First-principles data

| formula | symmetry | functional | ΔEf [eV atom⁻¹] |
|---|---|---|---|
| In4Au4BiSb3 | P-43m | DFT-HSE06 | -0.06 |